Computed values

r²SCAN+rVV10 run on initially bare GaAs(110), after adsorbing 26.6 O per nm², 1.35 nm² cell (remark: a rebuilt layer, which a real surface needn't reach; from a provisional projection) finished: initial mean ICOHP of intact Ga–As backbonds, surface Ga later bonded to 1 added O = -4.91 eV, mean ICOHP of the intact Ga–As back bonds after modification, for surface Ga bonded to 1 added O = -4.87 eV